Computed values

Task: estimate the r²SCAN+rVV10 result for a (120)-oriented PbP2N4 surface [Pna21, orthorhombic] (remark: perhaps lowered by a distortion).
Answer: surface energy 1.40 J/m2

Task: estimate the r2SCAN result for a (221)-oriented LuNi surface [Pm-3m, cubic] (spin-paired calculation).
Answer: surface energy 1.49 J/m2

Q: What does r2SCAN give for a (001)-oriented beta-MoGe2 surface [I4/mmm, tetragonal]?
A: The surface energy is 1.55 J/m2.

Task: estimate the r2SCAN result for a (10-17)-oriented Ca2Pd6Si surface [R-3m, rhombohedral].
Answer: surface energy 1.41 J/m2

Task: estimate the r²SCAN+rVV10 result for a (331)-oriented RhZnSb surface [F-43m, cubic].
Answer: surface energy 1.23 J/m2

Task: estimate the r2SCAN result for a (100)-oriented La3Pd4Zn7 surface [C2/m, monoclinic].
Answer: surface energy 1.10 J/m2

Task: estimate the r2SCAN result for a (10-12)-oriented ScTi3N2 surface [P63/mmc, hexagonal].
Answer: surface energy 1.97 J/m2

Q: What does r²SCAN+rVV10 give for a (110)-oriented Pt6CuPb surface [Fm-3m, cubic] (remark: perhaps lowered by a distortion)?
A: The surface energy is 1.72 J/m2.

Q: What does r2SCAN give for a (10-12)-oriented Th2O2Se surface [P-3m1, trigonal]?
A: The surface energy is 0.88 J/m2.

Task: estimate the r2SCAN result for a (211)-oriented VPt8 surface [I4/mmm, tetragonal].
Answer: surface energy 2.10 J/m2

Q: What does r2SCAN give for a (100)-oriented ScFeGe2 surface [Pbam, orthorhombic]?
A: The surface energy is 1.32 J/m2.

Task: estimate the r2SCAN result for a (111)-oriented NiAlGe surface [F-43m, cubic] (spin-paired calculation).
Answer: surface energy 1.42 J/m2

Task: estimate the r²SCAN+rVV10 result for the (20-23) surface of TbYB4 [P6/mmm].
Answer: surface energy 2.20 J/m2

Q: What does r²SCAN+rVV10 give for the (0001) surface of W2Te3Se [P3m1]?
A: The surface energy is 0.20 J/m2.

Task: estimate the r²SCAN+rVV10 result for a (102)-oriented TeClF5 surface [P1, triclinic].
Answer: surface energy 0.14 J/m2

Q: What does r2SCAN give for a (011)-oriented Ta3Fe4AlSb2 surface [Imm2, orthorhombic] (spin-paired calculation) (remark: may be polar)?
A: The surface energy is 2.25 J/m2.